DFT results

| crystal | space group | system | theory | remark | result |
|---|---|---|---|---|---|
| Sc4NS | C2/m | (010) surface plane, 8.4 Å thick film | PET-OMat-S (machine-learned potential) | - | surface energy 1.19 J/m² |
| CoIr2Mn | I-4m2 | - | GGA-PBEsol | - | density of states within about 0.2 eV of the Fermi level 1.015 states/eV per atom; mean Fermi velocity 3.348 10⁵ m/s; spin polarisation near the Fermi level 24.72 %; largest spin moment on one atom 2.199 μB |
| Al3Ni2Ru4Ti2Si | I4mm | - | DFT-LDA | - | density of states within about 0.4 eV of the Fermi level 0.386 states/eV per atom |
| RbGeSbBr6 | P312 | neutral Li interstitial, 27 atoms per supercell | GGA-PBEsol | doubtful: the cell's symmetry or starting geometry may have kept it from a lower structure | largest spin moment on one atom 0.367 μB |
| TcBa3O6 | C2/m | - | r²SCAN | - | shortest distance between two atoms 1.909 Å |
| NbC (columbium carbide) | P63/mmc | vanadium on the Nb site (site 1 of 2), 1/24 substitution | HSE | - | density of states within about 0.4 eV of the Fermi level 0.329 states/eV per atom |
| Pd5RuGeSi2 | Amm2 | neutral Si vacancy, 36-atom cell, chemical potentials of the pure elements | PET-OMat-S (machine-learned potential) | - | formation energy 2.69 eV |
| V3W | P4/mmm | Mo substituting for W, 1 in 8 | DFT-LDA | - | density of states within about 0.4 eV of the Fermi level 1.337 states/eV per atom |
| Sn3Si5Ge8 | R3m | - | r²SCAN | - | density of states within about 0.4 eV of the Fermi level 0.051 states/eV per atom |
| MoW3Ta3 | R3m | neutral Mo vacancy, 28-atom cell, chemical potentials of the pure elements | r2SCAN+SOC | - | formation energy 4.99 eV |
| FeZrBr6 | C2/m | Cu substituting for Fe, 1 in 4 | r2SCAN+rVV10 | doubtful: the moment doesn't fit the electron count, so bands are partly filled on this k-mesh | calculated widest gap near the Fermi level 1.014 eV; calculated gap between filled and empty levels 0.000 eV |
| Sb2SeTe2 | P21/m | isolated sheet, 3 layers thick | r2SCAN+D3(BJ) | - | electron affinity 4.41 eV |